Simulation summary

Al₃Mo₈N₁₆ in P2/m, (10-2) surface
functional: r2SCAN
γ_surf: 1.29 J/m²

BaSiF6 in R-3m, (10-10) surface
functional: r²SCAN+rVV10
γ_surf: 0.53 J/m²